Calculated properties

1. ZrN [Fm-3m], in shear on (110) along [1-10], other stresses relaxed: DFT-r2SCAN (remark: past the first instability in r2SCAN) strain normal to the shear plane at 14% shear strain 3.2 %, strain normal to the shear plane at 17.5% shear strain 5.2 %, strain normal to the shear plane at 18.8% shear strain 5.9 %, strain normal to the shear plane at 21% shear strain 7.2 %, strain normal to the shear plane at 24.5% shear strain 9.2 %
2. pyridine adsorbed on GaN(10-10), with one OH on each top Ga and one H on each top N, coverage 1.01 per nm², intact: r2SCAN+rVV10 (remark: not checked against measurements) E_ads (negative for stable adsorption) -0.66 eV